| Compound | Case | Functional | Remark | log10 of an upper limit on the rate constant (cm³ molecule⁻¹ s⁻¹) at 100 °C in the high-pressure limit | log10 of an upper limit on the rate constant (cm³ molecule⁻¹ s⁻¹) at 200 °C in the high-pressure limit | log10 of an upper limit on the rate constant (cm³ molecule⁻¹ s⁻¹) at 300 °C in the high-pressure limit | log10 of an upper limit on the rate constant (cm³ molecule⁻¹ s⁻¹) at 400 °C in the high-pressure limit |
|---|---|---|---|---|---|---|---|
| the gas-phase ligand exchange AlHF2 + AlH3 → AlH2F + AlH2F | - | collision-limit rate theory on PBE0-D3(BJ)//ωB97X-D3(BJ) | not checked against measurements; no saddle was found, and the real rate may be far lower; the pair may be trapped as a complex | -9.4 | -9.4 | -9.4 | -9.3 |
| gas-phase protolysis Ir(acac)(cod) + HN(CH3)2 → Ir(N(CH3)2)(cod) + Hacac | Hacac: acetylacetone (enol), acac: acetylacetonate, cod: 1,5-cyclooctadiene | collision-limit rate theory on ωB97M-V//ωB97X-D3(BJ) | this method missed its lab check on rates; no saddle was found, and the real rate may be far lower | -31.6 | -26.6 | -23.3 | -21.0 |
| the gas-phase ligand exchange TaH3I2 + AlH3 → TaH4I + AlH2I | - | collision-limit rate theory on r2SCAN-D4//ωB97X-D3(BJ) | not checked against measurements; no saddle was found, and the real rate may be far lower; one step's saddle wasn't found in DFT; the pair may be trapped as a complex | -15.0 | -13.6 | -12.6 | -12.0 |
| bimolecular gas-phase exchange In(C2H5)2Cl + Zn(C2H5)2 → In(C2H5)3 + Zn(C2H5)Cl | - | collision-limit rate theory on r2SCAN-D4//ωB97X-D3(BJ) | not checked against measurements; no saddle was found, and the real rate may be far lower | -11.9 | -11.6 | -11.3 | -11.2 |
| gas-phase formation of Al(NH2)3 and HF from Al(NH2)2F and NH3 by protonolysis | - | collision-limit rate theory on PBE0-D3(BJ)//ωB97X-D3(BJ) | the same calculation in ωB97M-V missed its lab check on rates; no saddle was found, and the real rate may be far lower | -23.6 | -20.5 | -18.6 | -17.1 |
| gas-phase reaction CoCl2 + CH3CH(CH3)OH → Co(CH3CH(CH3)O)Cl + HCl | - | collision-limit rate theory on PBE0-D3(BJ)//ωB97X-D3(BJ) | the same calculation in ωB97M-V missed its lab check on rates; no saddle was found, and the real rate may be far lower | -17.7 | -16.0 | -14.9 | -14.1 |
| the gas-phase ligand exchange ScCl3 + GeH4 → ScHCl2 + GeH3Cl | - | collision-limit rate theory on CCSD(T)//ωB97X-D3(BJ) | not checked against measurements; no saddle was found, and the real rate may be far lower | -30.7 | -25.8 | -22.6 | -20.3 |
| bimolecular gas-phase exchange NiHCl + BH3 → NiH2 + BH2Cl | - | collision-limit rate theory on r2SCAN-D4//ωB97X-D3(BJ) | not checked against measurements; no saddle was found, and the real rate may be far lower; a ground state's spin is unsure; the pair may be trapped as a complex | -15.6 | -14.3 | -13.3 | -12.7 |